Simulation summary

We ran vdW-DF3-opt2 on C7H7IN2O [P-1] and found that its mean atomic volume is 11.2 A^3/atom.
When AlLa2MnSe6 [Fm-3m] is calculated with revTPSS, the total magnetic moment per atom is 0.40 Bohr magnetons per atom.
When Mn4MoTi [F-43m] (-0.8% isotropic strain within the (001) plane) is calculated with DFT-PBEsol, the elastic strain energy is 1.439 meV per atom and the mean in-plane normal stress in the tension-positive convention is -2.258 GPa.
When Mo7Nb [P4/mmm] (at a pressure of 5 GPa) is calculated with DFT (r2SCAN), the unit cell dimension a is 4.452 angstrom, the lattice parameter c is 6.315 angstrom, the theoretical density is 10.14 g/cm³, the nearest-neighbor distance averaged over all atoms is 2.725 angstrom, the d_min(Mo–first shell) is 2.720 angstrom and the longest Mo–neighbour distance in the first coordination sphere is 2.738 angstrom.
When V4CoNi4 [I4/mmm] is calculated with OFR2 (remark: doubtful: it includes the strain energy of another functional's geometry), the ΔEf is -0.13 eV atom⁻¹.
When C5H10N2Te2 [C2/c] is calculated with rVV10, the hole eff. mass (directional harmonic avg.) is 1.110 m₀.
We ran SG4 on Nb2PtS8Ti [P3m1] (at a pressure of 1.5 GPa) and found that its average DOS within approximately ±0.4 eV of the Fermi level is 0.379 states/eV per atom.
When ordered Hf0.5Zr0.5NbO4 [Cm] is calculated with DFT (r2SCAN), the theoretical band gap is 0.00 eV.
We ran PET-MAD-S 1.6 (machine-learned potential) on ordered Cs0.5Rb1.5PCl5 [Pmm2] and found that its ΔEf is -1.51 eV atom⁻¹.
When PbNiBiF [P4/nmm] is calculated with WC, the average DOS within approximately ±0.2 eV of the Fermi level is 0.630 states/eV per atom.
When Zr3RuSi3 [C2/m] is calculated with vdW-DF2, the average DOS within approximately ±0.4 eV of the Fermi level is 0.510 states/eV per atom.
When Al4Co3Rh [P4/mmm] (under uniaxial strain of +1.5% in the [001] direction) is calculated with SOGGA, the average DOS within approximately ±0.2 eV of the Fermi level is 0.516 states/eV per atom, the elastic strain energy is 1.953 meV per atom and the applied uniaxial stress (σ > 0 for tension) is 3.476 GPa.